Calculated properties

crystal, space group, system, method, result, experimental value
Mg8GdIn4, C2/m, -, PBE+U, formation energy per atom -0.11 eV per atom, -
rock-salt PbSe, Fm-3m, -, LDA, isotropic aggregate VP 3.379 km/s; transverse elastic wave velocity in the polycrystal 1.905 km/s; Debye temperature from elastic constants 210.2 K, "longitudinal speed of sound = 3200 m/s (300 K, ultrasonic pulse-echo), transverse speed of sound = 1760 m/s (NaCl type), Debye temperature = 138 K (200 K, calorimetric)"
Ge4S5Te3, #6, -, PBE+D3(BJ), mean radius of the first coordination shell around the germanium site 2.497 Å, -
CaPbSn2O6, #123, -, MACE-MPA-0 (machine-learned potential), elastic stiffness c44 71.85 GPa; ν (Hill average) 0.270; isotropic aggregate VP 6.030 km/s; transverse elastic wave velocity in the polycrystal 3.387 km/s; Debye temperature from elastic constants 469.4 K, -
GeSnSeTe, P4/mmm, -, PET-MAD-S 1.6 (machine-learned potential), Hill-averaged shear modulus GH 28.45 GPa; VRH Young's modulus 70.89 GPa; elastic stiffness c11 85.66 GPa; elastic stiffness c12 48.37 GPa; elastic stiffness c13 9.29 GPa; elastic stiffness c33 114.0 GPa, -
AgIn, #187, under biaxial strain of +1% in the (11-20) plane, PBEsol, average DOS within approximately ±0.2 eV of the Fermi level 0.278 states/eV per atom; mean carrier speed at the Fermi energy 11.53 10⁵ m/s; average in-plane stress (tensile positive) 0.135 GPa, -
InAl3O6, #146, "(10-10) in-plane biaxial strain of +1.5%, no out-of-plane cell relaxation", PBEsol, calculated electronic band gap 3.43 eV, -
WMo3S8, #187, -, rVV10, elastic stiffness c13 13.00 GPa; elastic stiffness c33 56.85 GPa; elastic stiffness c44 13.90 GPa; ν (Hill average) 0.240, -